Q: What does DFT (r2SCAN) give for AlAsTe in Pca21 (at 300 K)?
A: The lattice thermal conductivity along the a axis within a single 100 nm grain is 3.8 W/m-K, the b-axis κ_ph within one 100 nm crystallite is 3.0 W/m-K and the c-axis lattice thermal conductivity of a single 100 nm grain is 4.1 W/m-K.

Q: What does r²SCAN+SOC give for hole-type charge carriers in 2H-zinc selenide?
A: The peak relaxation-time-normalized power factor at 300 K is 5.6 ×10¹⁰ W/(m K² s), the peak relaxation-time-normalized power factor at 600 K is 18 ×10¹⁰ W/(m K² s) and the peak relaxation-time-normalized power factor at 900 K is 38 ×10¹⁰ W/(m K² s).